Computed values

SevenNet-0 (machine-learned potential) predicts that the V-Pb compound V3Pb (space group Cmcm, #63) (remark: doubtful; without LO-TO splitting) has a highest optical phonon frequency at Γ of 207 1/cm.

DFT (r2SCAN) predicts that Ba3La4O9 (barium lanthanum oxide) (space group R32, #155) (remark: without LO-TO splitting) has a highest optical phonon frequency at Γ of 593 1/cm.

DFT (PBEsol) gives Nb2VMoC4 (niobium vanadium molybdenum carbide) (space group R3m, #160) (remark: without LO-TO splitting) a highest optical phonon frequency at Γ of 676 1/cm.

DFT (PBEsol) gives the Ni-Al-Pb compound NiAl4Pb (space group P4/mmm, #123) (remark: without LO-TO splitting) a highest optical phonon frequency at Γ of 316 1/cm.